DFT results

r²SCAN run on La5GaSe8 (I-4) finished: Eg (r2SCAN, no SOC) = 1.36 eV